Crystal & Symmetry & Case & Theory & Surface energy γ [J m⁻²] \\
\hline
WSrN$_3$ & P2$_1$/c & (1 0 2) slab & r²SCAN & 0.93 \\